With HSE06, we obtain for Sb2InSn (P4/mmm) (-2% biaxial strain in the (001) plane) (remark: doubtful: the k-mesh, or the interpolation on it, may be too coarse) a density of states within about 0.2 eV of the Fermi energy of 0.452 states/eV per atom and an avg. Fermi velocity vF of 9.180 10⁵ m/s.
Calculations on AlAsO4 (P1) with WC (remark: doubtful) yield a directional harmonic mean hole mass ⟨1/mh*⟩⁻¹ of 8.059 m_0.
With LDA, we obtain for Co10CuPd (P-6m2) a density of states within about 0.4 eV of the Fermi energy of 1.052 states/eV per atom, a spin polarization around the Fermi energy of -37.42 % and a maximum spin magnetic moment on a single atom of 1.683 μB.
With rVV10, we obtain for C8Br8O2Te2 (P-1) (remark: doubtful) an electron effective mass of 3.23 m_0.
With r2SCAN+rVV10, we obtain for SbSe2 (C2/m) (started as C2/m) (remark: doubtful: it includes the strain energy of another functional's geometry) an E_form of -0.24 eV per atom.
Calculations on BaPbZr2O6 (Amm2) with PBEsol0 yield a computed band-gap energy of 5.37 eV.
With r2SCAN+rVV10, we obtain for C4H4O2 (P21) (remark: doubtful) a directional harmonic mean hole mass ⟨1/mh*⟩⁻¹ of 2.912 m_0.
Calculations on YPt2Ge2 (P4/nmm) (at 3 GPa) with rev-vdW-DF2 yield a computed band-gap energy of 0.00 eV.